Calculated properties

Formula, Space group, Functional, Remark, Enthalpy of formation [eV/atom]
rhombohedral MgNi₄P₂, R-3m, DFT (PBEsol), -, -0.51
rhombohedral Mn₄CoTe₆, R-3, HSE06 hybrid DFT, doubtful, -0.50